Calculated properties

r²SCAN gives an O atom (neighbours Ga at 1.89 Å (which has 4 O), Ga at 1.97 Å (4 O), In at 2.20 Å (5 O); 1.97 Å from the defect) at an O vacancy (charge +2; the missing O was bonded to 1 In and 2 Ga; nearest metals Ga at 2.0 Å, In at 2.0 Å, Ga at 3.0 Å, Ga at 3.1 Å and Ga at 3.5 Å) in amorphous indium gallium zinc oxide with an atomic ratio of In:Ga:Zn = 2:3:1 (remark: such values missed their lab check; a learned potential made the glass; the sign means little, as η is near 1) a ¹⁷O QCC (C_Q) of 5.95 MHz and an EFG asymmetry parameter η of 0.88.
r²SCAN+rVV10//rev-vdW-DF2 gives a layer of adsorbed AlCl on the Al/Cu-terminated (101) facet of θ-CuAl2 (cell cross-section 1.41 nm^2) (remark: not checked against measurements) an average adsorption energy per adsorbate at a coverage of 0.7 nm⁻² (negative if bound) of -2.39 eV, an average adsorption energy per adsorbate at a coverage of 4.3 nm⁻² (negative if bound) of -2.44 eV, an average adsorption energy per adsorbate at a coverage of 5.7 nm⁻² (negative if bound) of -2.46 eV, an average adsorption energy per adsorbate at a coverage of 7.1 nm⁻² (negative if bound) of -2.47 eV, an average adsorption energy per adsorbate at a coverage of 8.5 nm⁻² (negative if bound) of -2.43 eV and an average adsorption energy per adsorbate at a coverage of 9.9 nm⁻² (negative if bound) of -2.37 eV.